r2SCAN predicts that Ti3Cu4Al2 (space group I4/mmm, No. 139) has an energy of formation of -0.22 eV per atom.